Simulation summary

With HSE06-D3(BJ) on r²SCAN+rVV10 geometries, we obtain for a bilayer of BiTeCl (Te-Bi-Cl from the bottom) in AbC BcA stacking (stacking written from the bottom layer up, anion sites capitalized) (remark: not checked against measurements) a Δφ (electrostatic potential in vacuum, above minus below) of -2018.0 mV.